Computed values

| Compound | Space group | Case | Theory | Remark | Ballistic conductance relative to the clean film along the same crystal direction |
|---|---|---|---|---|---|
| tetragonal tantalum phosphide (TaP) | No. 109 | freestanding (001) thin film (t = 1.14 nm), 8-atomic-layer asymmetric slab, ordered H adsorption on the Ta-terminated top side at 9 × 10¹⁴ atoms/cm², 300 K, conduction along the low-conductance in-plane <100> axis | RPBE on rescaled r2SCAN geometries | not checked against measurements; for the clean film: functionals differ widely on its moments | 0.733 |